Simulation summary

BaInSn (space group P6<sub>3</sub>/mmc), (10-14) face by r2SCAN (remark: on (10−14), C next to Ba, O to Ba and In) -> energy of CO2's fragments side by side in r2SCAN -0.65 eV
Fe2CoPt5 (space group Pbam), (041) surface by r2SCAN (remark: on (041), C next to Pt, O to Co, Fe and Pt) -> energy of CO2's fragments side by side in r2SCAN -0.69 eV